N2O adsorbed on Mo(110) precovered with 8.9 Cl per nm², 1.12 nm² cell by r2SCAN+rVV10//rev-vdW-DF2 (remark: a rough estimate, and no saddle) -> energy to press the molecule through the layer, relative to the gas 0.38 eV
Al(C2H5)3 adsorbed on Al-terminated RuAl(100) precovered with 2.5 Me-amd per nm², 1.61 nm² cell, Me-amd: N,N'-dimethylacetamidinate by RPBE//rev-vdW-DF2 (remark: a rough estimate, and no saddle; the path's top lies elsewhere) -> energy to press the molecule through the layer, relative to the gas 2.90 eV
Sc(N(CH3)2)3 adsorbed on Al/Sc-terminated Al3Sc(111) precovered with 3.4 CH3CH(CH2)CH3 per nm², in-plane cell area 2.03 nm² by rev-vdW-DF2 (remark: a rough estimate, and no saddle; the path's top lies elsewhere) -> energy to press the molecule through the layer, relative to the gas 0.69 eV
Cu(P(CH3)3)Cp adsorbed on Al-terminated θ-CuAl2(001) precovered with 6.0 C2H5 per nm², in-plane cell area 1.83 nm² by RPBE//rev-vdW-DF2 (remark: the search may have missed a lower arrangement of the layer; a rough estimate, and no saddle; the path's top lies elsewhere) -> energy to press the molecule through the layer, relative to the gas 4.23 eV